Compound  Symmetry  System  Method  Remark  Result
Na atom dissolved interstitially in amorphous GeS2  -  charge state +1, averaged over the lowest-energy site in each cell  r²SCAN  this method missed its lab check; a learned potential made the glass; the guest binds to a flaw of the glass in some cells  first-neighbour distance of the Na atom 2.75 Å
silicon carbide  F-43m  Na interstitial at the Si-core 30° Shockley partial dislocation, Burgers vector 1/6⟨112⟩, line along ⟨110⟩, glide plane (111), core structure: glide set, with its core atoms paired along the line, one defect per 12.3 Å of line  r²SCAN  -  dNN(Na) at the dislocation core, q = +1 2.13 Å; Löwdin charge on Na at the dislocation core in charge state +1 0.81 e; distance from the dislocation core center to the most stable site, q = +1 0.6 Å; ΔV/V (Voronoi) of its most favorable site in the clean core (q = +1) 7.7 %